With r2SCAN+rVV10, we obtain for the reaction O-H* + AlMe3 → O-AlMe2* + CH4 (first ligand exchange) on hydroxylated monoclinic HfO2(001), with 7.6 bridging OH per nm² (1.06 nm² cell) a change in the cell's outward dipole (after the step, with any gaseous product gone, from the surface before the step) of -0.37 e Å.
With r2SCAN+rVV10, we obtain for the etch step (*Si)3Si• + COF2(g) → (*Si)3SiF + COF(g) (the dangling bond taking F from COF2) on Si(111) surface with each topmost Si atom bonded to one H atom (1.15 nm² cell) a change in the cell's outward dipole (at the transition state, from the surface before the step) of -0.21 e Å, a Hirshfeld charge of the reacting Si atom (at the transition state) of 0.09 e, a Hirshfeld charge of the reacting C atom (at the transition state) of 0.25 e, a Hirshfeld charge of the reacting F atom (at the transition state) of -0.09 e and a change in the cell's outward dipole (after the step, with any gaseous product gone, from the surface before the step) of -0.13 e Å.
With r2SCAN+rVV10, we obtain for the etch step (*O)GeF3 + HF(g) → *OH + GeF4(g) (HF breaking the last Ge-O back bond; once the site has reacted with 2 HF; Ge in place of the reacting Si atom; the site also has a dative bond to *OH) on single-silanol-terminated (101) surface of α-cristobalite SiO₂ with a hydroxyl density of 4.9 nm⁻² (1.63 nm² cell) (remark: the reference surface relaxed to a lower form; the saddle covers only part of the step) a change in the cell's outward dipole (at the transition state, from the surface before the step) of -0.22 e Å.
With r2SCAN+rVV10, we obtain for the etch step (*N)2(*NH)HfF + HF(g) + H2O(g) → (*N)2HfF2···*NH2 + H2O(g) (HF adding across the Hf-N back bond (to *NH), with H2O as the proton's relay; Hf in place of the reacting Si atom; the site also has a dative bond to *NH) on β-Si3N4(0001) with 6.0 NH2 and 6.0 NH per nm² (1.50 nm² cell) a change in the cell's outward dipole (after the step, with any gaseous product gone, from the surface before the step) of -0.15 e Å.
Calculations on the etch step (*Ge)GeBr3 → *GeBr + GeBr2(g) (GeBr2 leaving; once the site has reacted with 2 Br2) on Br-terminated Ge(100)-(2×1) (one Br per dimer atom) (1.28 nm² cell) with r2SCAN+rVV10 (remark: includes the strain of a crowded layer; may include the relief of strain in an etched pit; other bonds change too) yield a change in the cell's outward dipole (after the step, with any gaseous product gone, from the surface before the step) of 0.11 e Å.
Calculations on the etch step (*Ge)(*Si)(*SiCl)GeCl + HCl(g) → (*Ge)(*Si)GeCl2 + *SiHCl (HCl breaking the Ge-Si dimer bond) on Cl-terminated Si₀.₅Ge₀.₅(100)-(2×1) with one Cl per dimer atom (at the Ge that starts bonded to Cl at 2.16, Si at 2.41, Si at 2.47 and Ge at 2.44 Å, whose 2.47 Å bond breaks, 1.22 nm² cell) with r2SCAN+rVV10 (remark: one random arrangement of the alloy) yield a change in the cell's outward dipole (at the transition state, from the surface before the step) of -0.01 e Å, a Hirshfeld charge of the reacting Ge atom (at the transition state) of 0.18 e, a Hirshfeld charge of the reacting Si atom (at the transition state) of 0.07 e, a Hirshfeld charge of the reacting Cl atom (at the transition state) of -0.06 e, a Hirshfeld charge of the reacting H atom (at the transition state) of 0.00 e and a change in the cell's outward dipole (with the products adsorbed, from the surface before the step) of -0.01 e Å.
With r2SCAN+rVV10, we obtain for the etch step CH3F(g) → CH3 (on 1 O) + F (on 2 Zn) (CH3F breaking its C-F bond) on ZnO(101̄0) (wurtzite, P6_3mc, clean surface) (1.34 nm² cell) a change in the cell's outward dipole (with the products adsorbed, from the surface before the step) of 0.01 e Å.
With r2SCAN+rVV10, we obtain for the etch step PF3(g) → F (on 1 In and 1 Zn) + PF2 (on 1 O) (PF3 breaking its P-F bond) on unterminated a-InGaZnO₄ slab (1.16 nm² cell) (remark: one patch of a glass that a learned potential made) a change in the cell's outward dipole (with the products adsorbed, from the surface before the step) of 0.21 e Å.
With r2SCAN+rVV10, we obtain for the etch step COF2(g) → COF (on 1 Mg and 1 O) + F (on 2 Mg) (COF2 breaking its C-F bond) on bare MgO(100) (1.41 nm² cell) (remark: the saddle covers only a later part of the step; the saddle may be that of another motion) a change in the cell's outward dipole (at the transition state, from the surface before the step) of -0.67 e Å.
With r2SCAN+rVV10, we obtain for the etch step *Al + *OH + HCl(g) → *Al-Cl + H2O(g) (HCl turning OH into H2O) on OH- and H-covered (101̄0) face of AlN (one OH on each topmost aluminum, one H on each topmost nitrogen) (0.93 nm² cell) (remark: the saddle covers only a later part of the step; the surface is metastable, as it has a lower form) a change in the cell's outward dipole (at the transition state, from the surface before the step) of 0.01 e Å.
With r2SCAN+rVV10, we obtain for the reaction Ga(CH3)3(g) → Ga(CH3)2* + CH3* (dissociative adsorption; Ga(CH3)2 goes to the P atom and CH3 to the Ga atom) at two bonded surface atoms (bare Ga and bare P) on pristine GaP(110) (1.25 nm² cell) a change in the cell's outward dipole (with the products adsorbed, from the surface before the step) of 0.35 e Å.
Calculations on a neutral As atom on Si's site in hydrogen-terminated 4H-SiC(0001̄) surface (0.98 nm² cell) with r2SCAN+rVV10 (remark: a state is metallic, and so sensitive to the k-mesh) yield a change in the cell's outward dipole (with As in the fourth atomic layer, from the slab with As in the sixth atomic layer) of 0.17 e Å.